HLE16 gives tetragonal TlNa₂PO₄ [I4̄2m] a mean electronic relative permittivity of 2.586, a long-wavelength refractive index (mean over directions) of 1.608 and a birefringence (extraordinary less ordinary index) of -0.009.

AK13 predicts that cubic IrZrSb [F4̄3m] has a mean electronic relative permittivity of 15.30, a long-wavelength refractive index (mean over directions) of 3.911 and a birefringence (extraordinary less ordinary index) of 0.000.

DFT (PBEsol) gives cubic TaScCa₂O₆ [Fm3̄m] a mean electronic relative permittivity of 4.768, a long-wavelength refractive index (mean over directions) of 2.184 and a birefringence (extraordinary less ordinary index) of 0.000.

DFT (PBEsol) gives tetragonal CaSrSe₆ [P4̄] (remark: doubtful) a mean electronic relative permittivity of 11.90 and a long-wavelength refractive index (mean over directions) of 3.450.

r2SCAN+D3(BJ)-ATM gives tetragonal Lu₂MgSiO₆ [I4/m] a mean electronic relative permittivity of 4.003, a long-wavelength refractive index (mean over directions) of 2.001 and a birefringence (extraordinary less ordinary index) of 0.098.

DFT-LDA predicts that K3ClBr2 [P-3m1] (at 2 GPa) has a mean electronic relative permittivity of 2.668, a long-wavelength refractive index (mean over directions) of 1.633 and a birefringence (extraordinary less ordinary index) of -0.002.

r2SCAN meta-GGA predicts that Li2ThSnSe4 [P2/m] (-2% biaxial strain in the (001) plane) (remark: doubtful) has a mean electronic relative permittivity of 8.052 and a long-wavelength refractive index (mean over directions) of 2.838.

DFT (PBEsol) gives CsBeBrCl2 [Cc] a mean electronic relative permittivity of 2.689 and a long-wavelength refractive index (mean over directions) of 1.640.

DFT-LDA gives tetragonal SrBa₄O₅ [I4/m] a mean electronic relative permittivity of 4.192, a long-wavelength refractive index (mean over directions) of 2.047 and a birefringence (extraordinary less ordinary index) of 0.004.

r2SCAN+D3(BJ) predicts that tetragonal ZrHfGe₂O₈ [I4̄m2] (ε_biax = +3% in the (100) plane, all other strains zero) has a mean electronic relative permittivity of 4.166 and a long-wavelength refractive index (mean over directions) of 2.041.

DFT (PBEsol) gives orthorhombic SnCd₄Se₅ [Imm2] (remark: doubtful) a mean electronic relative permittivity of 8.266 and a long-wavelength refractive index (mean over directions) of 2.875.

DFT (PBEsol) gives cubic TaAlCa₂O₆ [Fm3̄m] a mean electronic relative permittivity of 4.417, a long-wavelength refractive index (mean over directions) of 2.102 and a birefringence (extraordinary less ordinary index) of 0.000.